DFT results

Q: What does r2SCAN+rVV10//rev-vdW-DF2 give for the reaction SiCl2CH2CHCH2* → SiClCH2CHCH2* + Cl* on Ni-terminated δ-Ni2Si(100) (axes b < a < c) (remark: not checked against measurements)?
A: The reaction energy for separately adsorbed reactants and products is 0.01 eV.